PBE0 gives Cs2SrCl4 (I4/mmm, No. 139) a calculated band gap of 6.85 eV.
WC gives TaCu2In (Fm-3m, No. 225) ((110)-plane biaxial strain: +3%) a calculated band gap of 0.00 eV.